Calculated properties

According to DFT-LDA, wurtzite Al0.75Sc0.25N containing 4.17 at.% gadolinium relative to total cations (0 GPa, Al34Sc12Gd2N48 quasirandom supercell, single configuration, one polar domain) (remark: the same calculation in r2SCAN+rVV10 missed its lab check) has a piezoelectric constant d33 of 19.5 pm/V, a piezoelectric constant d31 of -7.4 pm/V, a piezoelectric constant d15 of -3.4 pm/V and a piezoelectric constant d33,f of a clamped film (along c) of 10.77 pm/V.

At the a collision-limit estimate on PBE0-D3(BJ) level, the gas-phase reaction Zr(NMe2)2(OiPr)2 → Zr(NMe2)(OiPr)2 + NMe2 (remark: not checked against measurements) shows a log10 of an upper bound on the high-pressure rate constant in s⁻¹ (200 °C) of -18.2, a log10 of an upper bound on the high-pressure rate constant in s⁻¹ (300 °C) of -11.5 and a log10 of an upper bound on the high-pressure rate constant in s⁻¹ (400 °C) of -6.9.

At the B2GP-PLYP-D3(BJ)//ωB97X-D3(BJ) level, the gas-phase ion-pair formation e⁻ + ZnMe(vinyl) → ZnMe⁺ + C2H3⁻ + e⁻ (remark: not checked against measurements) shows a thermochemical threshold energy at 0 K of 10.10 eV.

At the HSE06-D3(BJ) on r²SCAN+rVV10 geometries level, one C atom on free-standing monolayer h-BN with a divacancy (at the transition state for passing through) (remark: the top is a crossing of two spin states, not a saddle) shows a net spin moment of 2 μB and a calculated gap between the filled and empty levels at Γ (in a periodic sheet of 70 atoms) of 1.35 eV.

According to scalar-relativistic r²SCAN, an isolated pair of neutral Na and Ba atoms (lowest electronic state found, spin-unrestricted) has a net number of unpaired spins (0.2 Å apart) of 1, a net number of unpaired spins (0.25 Å apart) of 1, a net number of unpaired spins (0.3 Å apart) of 1, a net number of unpaired spins (0.35 Å apart) of 1, a net number of unpaired spins (0.4 Å apart) of 1 and a net number of unpaired spins (0.45 Å apart) of 3.

At the rev-vdW-DF2 level, CH3C(C)CHCCH2_ads on ruthenium (0001) (remark: this method missed its lab check) shows a formation energy (against CH4(g) and H2(g)) of 4.36 eV.

At the HSE06 hybrid DFT level, an Al–As defect pair (AlSi–AsSi) in quartz (SiO2) (No. 154) (charge +1, spin 1/2, about C1 symmetry, nucleus: Si with 4 O at 1.59 to 1.68 Å, 1.68 Å from the atom with the most spin) (remark: HSE06, which gave the structure, may spread the hole too far; the isotropic part lacks core polarization) shows a principal ²⁹Si hyperfine value (smallest in size) of 26.8 MHz, a principal ²⁹Si hyperfine value (middle in size) of 28.4 MHz and a principal ²⁹Si hyperfine value (largest in size) of 29.8 MHz.

According to r²SCAN+rVV10, SiH3Cl on clean W(110) (coverage 0.88 per nm², reacted: split into SiH3 (on W) and Cl (on W), 1 Si-Cl bond opened) (remark: this method missed its lab check; other products may be lower) has a reactive adsorption energy from the gas (negative if exothermic) of -3.88 eV.

At the r2SCAN meta-GGA level, hydrogen interstitial (H_i) in low-density amorphous InGaZnO4, density 5.53 g/cc (charge state 0, H bonded to two Zn atoms (1.75 and 1.82 Å), closest O 2.48 Å away from H) (remark: a learned potential made the glass) shows a Bader charge of H of -0.25 e.

According to RPBE//r²SCAN+rVV10, the reaction O-H* + GaMe3 → O-GaMe2* + CH4 (first ligand exchange) on hydroxylated monoclinic HfO2(001), with 7.6 bridging OH per nm² (1.06 nm² cell) (remark: not checked against measurements) has an adsorption energy before reaction (negative if bound) of 0.25 eV, a reaction energy (from the separated reactants to the separated products) of -0.48 eV, a reaction energy (from the separated reactants to the separated products, at the best site found) of -1.18 eV, a reaction energy (from the separated reactants to the adsorbed products, before desorption) of -0.37 eV and a desorption energy of the gaseous product of -0.11 eV.

According to r²SCAN molecular dynamics, the recoil ejection of F from the surface of initially clean TiN(100) with 16.8 F atoms added per nm² (outermost F atom with 1 F-Ti bond to the surface, 6.123 eV recoil along the outward surface normal, 0.71 nm² cell, 0 K, single trajectory) (remark: the fragment may still share charge with the slab where its flight was stopped) has a force pulling the F back (at 7.14 fs) of 3.56 eV/Å, a force pulling the F back (at 15.72 fs) of 2.55 eV/Å, a force pulling the F back (at 24.42 fs) of 1.60 eV/Å, a force pulling the F back (at 36.8 fs) of 0.59 eV/Å and a force pulling the F back (at 50.74 fs) of 0.21 eV/Å.

At the HSE06+rVV10 on r²SCAN+rVV10 geometries level, free-standing monolayer 1H-MoS2 with two S vacancies, one in each face and as close as they can be (periodic boundary conditions, 79-atom sheet) shows a highest filled level relative to the vacuum of -6.38 eV and a lowest empty level relative to the vacuum of -4.70 eV.

According to rev-vdW-DF2//r²SCAN+rVV10, the removal of one surface atom as IrF6(g) on bare Ir(111) following fluorine adsorption, 23.6 × 10¹⁴ cm⁻² F added (0.76 nm² surface cell) (remark: not checked against measurements; a rebuilt layer, which a real surface needn't reach; an upper bound) has a removal energy (at the easiest site found, with any ligands taken from the surface) of 1.82 eV.

According to ωB97M-V/SMD//B3LYP-D4, the aqueous cleavage of the Si-O bond of Si(CH2NH2)(OH)2-OSiH3 (a cluster model of a low-k film or a silane's monolayer) by water (3 further explicit waters, in pure water, associative path) (remark: this method missed its lab check) has an electronic energy of the reactant complex relative to the separated reactants of -65.9 kJ/mol, an electronic energy of the first transition state relative to the separated reactants (Si-O forms and H transfer) of -18.0 kJ/mol, an electronic energy of the intermediate relative to the separated reactants (adduct) of -64.8 kJ/mol, an electronic energy of the second transition state relative to the separated reactants (Si-O breaks) of -35.6 kJ/mol and an electronic energy of the product complex relative to the separated reactants of -63.2 kJ/mol.

According to rev-vdW-DF2, CNH2 adsorbed on Mo(321) (remark: this method missed its lab check) has a formation energy (against CH4(g), NH3(g) and H2(g)) of 0.34 eV.

According to r2SCAN meta-GGA, Rh (fcc) sigma-9 (221)[1-10] symmetric tilt boundary containing Cu (0.87 nm² per solute atom) (remark: only its sign was checked against measurements; the host has moments that may be an artifact) has a Rice-Wang change in the work of separation per solute atom (negative if embrittling) (solute at its most stable site on either fracture surface) of -0.46 eV and a change in the work of separation per area (solute at its most stable site on either fracture surface) of -0.09 J/m².